Compound & Space group & Case & Theory & Isotropic ¹³C hyperfine coupling constant [MHz] & b(¹³C) (where A∥ = a + 2b) [MHz] & Voronoi spin population of the atom [electrons] \\
\hline
4H-SiC & P63mc & Se on C's site, 4H polytype, charge +1, spin 1/2, on the hexagonal site of C, about Cs symmetry, nucleus: C with 4 Si at 1.84 to 1.89 Å, 1.84 Å from the atom with the most spin, mean of 2 alike & PBEsol on HSE06 geometries & 14.7 & 1.54 & 0.023 \\
C & Fd-3m & Mg on C's site next to interstitial H, charge +1, spin 1, about C3v symmetry, nucleus: C with 4 C at 1.47 to 1.56 Å, 1.47 Å from the atom with the most spin, mean of 6 alike & DD-PBE0 on HSE06 geometries & -6.73 & 1.32 & 0.011 \\